Calculated properties

hydroxylated monoclinic HfO2(-111), with 2.3 terminal OH and 2.3 bridging OH per nm², surface Hf atom (bonded to 6 O, and to Cl of the adsorbate; 1.6 Å below the adsorbate-free surface's top heavy atom; one of 2 alike) beside intact adsorbed HfCl4, coverage 0.76 per nm² by PBEsol ΔSCF on r²SCAN+rVV10 geometries (remark: its lab check passed, but had no case like this; partly dissociated, with a bond stretched by over 18%; at best metastable, as a reacted form is lower; a bond of the surface opens; less sure for a transition metal in a compound) → Hf 4f7/2 BE shift from the substrate signal 0.16 eV